First-principles data

- La-Pt-In-Pb compound La2Pt4InPb3 (P-4m2, #115): PET-MAD-S 1.6 (machine-learned potential) (remark: without LO-TO splitting) highest Γ-point phonon frequency 166 cm^-1
- Ta3PbC (tantalum lead carbide) (Cmcm, #63): GGA-PBEsol (remark: without LO-TO splitting) highest Γ-point phonon frequency 747 cm^-1
- BaAlGe (barium aluminum germanide) (P-6m2, #187): GGA-PBEsol (remark: without LO-TO splitting) highest Γ-point phonon frequency 340 cm^-1
- C24H10F24N10Rh2 (P-1, #2), under 0.5 GPa pressure: HSE06+D3(BJ) (remark: doubtful: the cell isn't fully relaxed; without LO-TO splitting) highest Γ-point phonon frequency 3331 cm^-1